r2SCAN+rVV10 gives a surface O atom (bonded to Si, and to B of the adsorbate; 0.3 Å below the adsorbate-free surface's top heavy atom) beside the adsorbed product of the step B-O-H* + Hf(NMe2)4 → B-O-Hf(NMe2)3* + HNMe2 (earlier: BCl3 binds at O-H and loses Cl as HCl, then H2O replaces the grafted group's Cl with OH, releasing HCl (twice)) on (101) face of alpha-cristobalite SiO2 carrying 4.9 hydroxyls per square nanometre as single silanols (coverage 0.61 per nm²) (remark: the product may have lower forms) a r(O-Si) of 1.62 Å and a distance from surface O to the bonded B atom of the adsorbate of 1.37 Å.